Calculated properties

* otherwise clean GaSb(110), reaction Ga(CH3)2* → GaCH3* + CH3(g) (desorption of a radical) at a surface Sb atom, 1.58 nm² cell: RPBE//r²SCAN+rVV10 (remark: not checked against measurements; includes a rearrangement of the surface) desorption energy 1.87 eV
* H-passivated InN(0001), reaction H* → H(g) (desorption of a radical) at a surface In atom, fractional H surface coverage 0.75, slab supercell with 1.30 nm² surface area per side: HSE06-D3(BJ)//r²SCAN+rVV10 (remark: not checked against measurements) desorption energy 2.52 eV
* otherwise bare GaSb(110), reaction Cl* → Cl(g) (desorption of a radical) at a surface Ga atom, an adjacent Sb free of adsorbates, cell area 1.58 nm²: RPBE//r²SCAN+rVV10 (remark: not checked against measurements) desorption energy 2.61 eV